| Compound | Space group | System | Theory | Remark | Result | expt. |
|---|---|---|---|---|---|---|
| SrSc2TiO6 | Pmn21 | K_{Sr}, 1 out of 4 | SevenNet-0+D3(BJ) (machine-learned potential) | - | substitution energy 3.46 eV | - |
| ordered PbSe0.5Te0.5 | Pm | As_{Te} (site 3 of 3), 1 out of 6 | PET-MAD-S 1.6 (machine-learned potential) | - | substitution energy 0.83 eV | - |
| PdCoGe | P-62m | neutral Ge vacancy (next to 3 Co, 2 Ge and 6 Pd), 27-atom cell, from the pure elements | MACE-MPA-0 (machine-learned potential) | not the ground state | defect formation energy 0.92 eV | - |
| AgAl | Fd-3m | Ge_{Al}, 1 out of 16 | rMS-RPBEl | doubtful: it includes the strain energy of another functional's geometry | substitution energy 0.33 eV | - |
| ordered HfSe0.5Te1.5 | Pm | 2D sheet, 2 monolayers | vdW-DF3-opt2 | - | DOS near E_F (about ±0.2 eV) 0.181 states/eV per atom | - |
| SrRu2O6(10-11) | P-31m | slab thickness = 6.8 Å | HSEsol | - | EA 4.69 eV | - |
| Hf3ZrSe6 | R-3 | - | PET-MAD-S 1.6 (machine-learned potential) | - | C44 55.63 GPa; highest zone-center phonon frequency of the computed cell 226.5 cm^-1; ΔH_mix relative to Hf2Se3 (R-3) and Zr2Se3 (R-3) 1.565 meV atom⁻¹; Poisson's ratio (Voigt–Reuss–Hill average) 0.228; longitudinal sound velocity v_l (polycrystalline) 4.104 km s⁻¹; isotropic aggregate V_S 2.436 km s⁻¹ | - |
| W2MoN3 | P1 | - | MS-B86bl | - | DOS near E_F (about ±0.4 eV) 0.530 states/eV per atom | - |
| TiVMoPt | F-43m | - | WC | - | computed electronic band gap 0.00 eV | - |
| Ca2Pd2Ga | C2/c | (100) surface, 19.1 Å film | r2SCAN | - | surface energy per unit area 0.97 J/m2 | - |
| SnGe5Si2 | I-4 | - | OFR2 | - | computed electronic band gap 0.36 eV | - |
| SrH2S2 | P-3m1 | sheet, 1 layer | HSEsol | - | computed electronic band gap 4.89 eV | - |
| TaWGe | P31m | Hf_{Ta}, 1 out of 9 | MACE-MPA-0 (machine-learned potential) | - | substitution energy -0.87 eV | - |
| Cu2ZnSnSe4 | I-42m | - | r2SCAN | - | lattice parameter a 5.690 Å; c 11.42 Å | a = 5.684, c = 11.353 Å (stannite, XRD) |
| CrIr4Ru | Amm2 | - | r2SCAN | - | volume 13.7 Å3/atom | - |
| TaRuAu | I4mm | - | PBEsol | - | volume 16.0 Å3/atom | - |
| L12 TaRh3 | Pm-3m | In_{Ta}, 1 out of 8 | TM | - | DOS near E_F (about ±0.4 eV) 0.657 states/eV per atom | - |
| Al2BN3 | Amm2 | - | r2SCAN+rVV10 | - | computed electronic band gap 3.15 eV | - |
| ordered GaSe0.5S0.5 | - | Sb_{Se} in a sheet, 1 out of 8 | PBEsol | - | EA 5.49 eV | - |
| HgBiAs | - | film with its surfaces parallel to the (11-20) planes, around 8 Å in thickness | v2-sregTM | - | ionization potential (IP) 4.44 eV | - |
| Mg6Se4TeS | Cm | - | PBEsol | - | volume 26.6 Å3/atom | - |
| CoPTe | Pmn21 | Te_{P}^{0}, calculated in a cell of 24 atoms | SG4 | - | DOS near E_F (about ±0.4 eV) 0.383 states/eV per atom | - |
| Ba2SiO4 (barium orthosilicate) | P21/m | - | HSE06 | - | ΔE_f -3.08 eV atom⁻¹ | Ba2SiO4 (Pnma): formation enthalpy = -2287.8 kJ/mol (298 K) |
| Si4C3Ge | Pmc21 | - | PBEsol | - | ΔE_f 0.04 eV atom⁻¹ | - |